DFT results

Task: estimate the r²SCAN result for La2Ir4AuSn3 in P-4m2, No. 115.
Answer: unscreened plasma energy of free electrons 3.20 eV, least unscreened plasma energy over polarisations 2.03 eV, lowest plasmon 13.70 eV, plasmonic quality −ε1/ε2 at 633 nm 0.09, sunlight absorbed by an opaque piece 44 % and daylight through a 10 nm film 27 %